DFT results

According to DFT-r2SCAN, the (110) surface of Sc-Ru-Au compound Sc₃Ru₂Au [P4/mmm] (9.2 Å thick film) has a work function φ of 4.0 eV.
At the DFT-HSE06 level, the (110) surface of Y-Ru-Co compound Y₂RuCo [Fm-3m] (9.4 Å thick film) (remark: doubtful) shows a work function φ of 3.2 eV.
At the DFT (LDA) level, ScTeSe (010) [Cmcm] (21.7 Å thick film) shows a work function φ of 6.3 eV.
According to DFT (LDA), the lead oxide Pb₂O₃ [R-3] has a theoretical Eg (direct) of 1.382 eV.
At the DFT-HSE06 level, Hf₃Pd₂NiGaAl₂ (010) [Amm2] (12.2 Å thick film) (remark: doubtful: it includes the strain energy of another functional's geometry) shows a surface energy of 2.2 J/m².
According to optB88-vdW, a Li-on-Si substitution (Li(Si)) in ruthenium silicide Ru₂Si [Pnma] (site fraction 1/8) has a density of states within about 0.4 eV of the Fermi energy of 0.888 states/eV per atom.
At the HISS level, a Fe-on-Mg substitution (Fe(Mg)) in magnesium lanthanum nitride MgLa₂N₂ [I4/mmm] (site fraction 1/5) shows a density of states within about 0.4 eV of the Fermi energy of 0.222 states/eV per atom, a spin polarization near the Fermi level of -11.11 %, a total spin magnetic moment of the cell of 2.679 Bohr magnetons and a max. atomic spin moment ms of 2.912 Bohr magnetons.
At the DFT-HSE06 level, NaLi₄NBr₂ [R-3m] shows a formation enthalpy of -1.0 eV per atom.
At the DFT-HSE06 level, wolframite NiWO₄ (remark: not the ground state; doubtful: it includes the strain energy of another functional's geometry) shows a formation enthalpy of -2.0 eV per atom. In the lab, it shows a formation enthalpy of -1128.4 kJ/mol (298 K).
According to r2SCAN+SOC, the (100) surface of Ti-Mo-Cu compound Ti₅MoCu₂ [I4/mmm] (11.1 Å thick film) has a work function φ of 4.2 eV.
At the DFT-r2SCAN level, a neutral Cu vacancy (V(Cu)) in Zr-Pt-Cu compound Zr₄PtCu [P4/mmm] (periodic cell with 24 atoms) shows a mean radial displacement of the defect's first coordination shell (positive outward) of -0.047 angstrom and a maximum atomic displacement in the host lattice of 0.047 angstrom.
At the DFT-r2SCAN level, a Zn-on-Li substitution (Zn(Li)) in rubidium lithium molybdenum oxide RbLiMoO₄ [Cc] (site fraction 1/4) shows a ΔE_sub of 3.3 eV.